Q: What does BLYP give for CoPdNi4 (Cmmm) (+2.25% biaxial strain in the (001) plane)?
A: The density of electronic states g(E) within roughly 0.2 eV on either side of the Fermi level is 1.428 states/eV per atom, the electron spin polarization in an energy window around E$_F$ is -79.68 % and the maximum local spin moment is 1.813 μ_B.

Task: estimate the rMS-RPBEl result for RuIn3 (P42/mnm) (+2.4% uniaxial strain along [110]).
Answer: volume per atom 22.8 Å3/atom